Q: What does DFT-r2SCAN give for orthorhombic BaLaCuSi3 [Fmmm, orthorhombic]?
A: The volume-specific absorption cross-section σ_abs/V of a small sphere in H₂O (400–700 nm) is 12 μm²/μm³ and the volume-specific absorption cross-section σ_abs/V of a small sphere in H₂O (700–1350 nm) is 6.2 μm²/μm³.

Q: What does DFT-r2SCAN give for CuScSnSeS2 [Cmcm]?
A: The E_form is -1.0 eV atom⁻¹.

Task: estimate the r²SCAN+U result for monoclinic YbMn2SbO6 [P21/c, monoclinic].
Answer: E_form -2.3 eV atom⁻¹

Q: What does DFT-r2SCAN give for orthorhombic Mg8Ag2Sn [Imm2, orthorhombic]?
A: The average Bader charge of Mg is 1.33 e, the average Bader charge of Ag is -3.73 e and the average Bader charge of Sn is -3.19 e.

Task: estimate the DFT-HSE06 result for orthorhombic NaCa2TcN4 [Pmn21, orthorhombic].
Answer: theoretical VBM–CBM gap 3.2 eV

Q: What does DFT-r2SCAN give for BaPdF6 [R-3]?
A: The energy spacing of the two uppermost valence bands is 0.05 eV.

Task: estimate the DFT-r2SCAN result for cubic Sc3AgO [Pm-3m, cubic].
Answer: average Bader charge of Sc 1.43 e, average Bader charge of Ag -2.69 e and average Bader charge of O -1.59 e

Q: What does DFT-r2SCAN give for hexagonal Pd6AuSb [P-6m2, hexagonal]?
A: The shear modulus is 35.5 GPa, the Young's modulus E is 99.6 GPa, the Poisson's ratio is 0.40, the crystallographic density Dx is 12.5 g/cc, the incompressibility K is 170 GPa and the universal anisotropy index A^U is 0.59.

Q: What does r²SCAN+U give for trigonal BaYPuO6 [P-31c, trigonal]?
A: The electron occupation of the 5f subshell per plutonium atom is 4.7, the occupied Pu 5f band centre relative to the VBM is -1.74 eV, the electron occupation of the 2p subshell per oxygen atom is 4.7 and the occupied O 2p band centre relative to the VBM is -1.83 eV.

Q: What does DFT-r2SCAN give for tetragonal Sc5CBi2Sb [P4/mmm, tetragonal]?
A: The E_form is -0.9 eV atom⁻¹.

Q: What does DFT-r2SCAN give for monoclinic Na2Ni2TiS4 [C2/m, monoclinic]?
A: The mean atomic volume is 17 Å³ per atom.

Q: What does DFT-r2SCAN give for tetragonal Hf2Rh [I4/mmm, tetragonal]?
A: The reflectance (λ = 450 nm) is 51 %, the reflectance (λ = 550 nm) is 58 %, the reflectance (λ = 633 nm) is 51 % and the reflectance (λ = 650 nm) is 50 %.

Task: estimate the DFT-r2SCAN result for Ag3PtCl6F2 [C2/m].
Answer: theoretical VBM–CBM gap 0.0 eV

Q: What does DFT-r2SCAN give for orthorhombic PaIrS4 [Cccm, orthorhombic]?
A: The mean Pa Bader volume is 18.6 Å^3, the mean Ir Bader volume is 16.0 Å^3 and the mean S Bader volume is 24.9 Å^3.

Q: What does DFT-r2SCAN give for orthorhombic Ca3Ge5 [Cmcm, orthorhombic]?
A: The Im ε_inter at ħω = 0.5 eV is 30, the Im ε_inter at ħω = 0.75 eV is 31, the Im ε_inter at ħω = 1 eV is 23, the Im ε_inter at ħω = 1.25 eV is 19, the Im ε_inter at ħω = 1.5 eV is 19 and the Im ε_inter at ħω = 2 eV is 19.

Q: What does r²SCAN+rVV10 give for tetragonal Sr2IrN [P4/mmm, tetragonal]?
A: The mean atomic volume is 27 Å³ per atom.

Q: What does r²SCAN+rVV10 give for monoclinic Cs2PO4 [P21/m, monoclinic]?
A: The VB1–VB2 splitting in the spin channel of the VBM is 0.02 eV and the separation of the valence-band edges of the two spin channels is 0.39 eV.

Task: estimate the DFT-r2SCAN result for orthorhombic Sc6C2O [Pnnm, orthorhombic].
Answer: Drude plasma energy ħΩ_p 1.52 eV, r.m.s. Fermi speed 1.65 ×10⁵ m/s, product of resistivity and mean free path 39.4 ×10⁻¹⁶ Ω m², ωp,min 1.16 eV, largest intraband plasma frequency 1.74 eV and product of bulk resistivity and mean free path (ρ0λ) along the optimal axis 27.0 ×10⁻¹⁶ Ω m²

Q: What does r²SCAN+U give for tetragonal BiMn(AsO4)2 [I-4m2, tetragonal]?
A: The magnitude of e²qQ/h at the Mn site is 16.3 MHz and the highest NQR transition frequency for Mn is 4.90 MHz.

Task: estimate the DFT-r2SCAN result for monoclinic Sr6CuRu2O12 [C2/m, monoclinic].
Answer: E_form -2.3 eV atom⁻¹

Q: What does DFT-r2SCAN give for orthorhombic Y7Cu2Te2 [Imm2, orthorhombic]?
A: The closest Y–Cu contact distance is 2.86 angstrom and the closest Y–Te contact distance is 3.13 angstrom.

Task: estimate the DFT-r2SCAN result for LaRu4P3 [P4/mmm].
Answer: magnitude of e²qQ/h at the Ru site 33.5 MHz and highest NQR transition frequency for Ru 9.93 MHz

Task: estimate the DFT-r2SCAN result for monoclinic Ca4Au5Ga3 [Cm, monoclinic].
Answer: electronic density of states N(EF) with SO coupling 0.40 per eV per atom

Q: What does DFT-r2SCAN give for cubic NbMnFeGe [F-43m, cubic]?
A: The real permittivity ε′ at 633 nm is 4.8 and the imaginary part of the dielectric constant at a wavelength of 633 nm is 20.